| Compound | Symmetry | Case | Method | Bader charge of the Er atom in charge state +1 [e] | Bader charge of the Er atom in charge state -1 [e] |
|---|---|---|---|---|---|
| HfZrO₄ | P2₁ | point defect Er_Hf, alloy with ordered site occupancies | r2SCAN | 2.19 | 2.21 |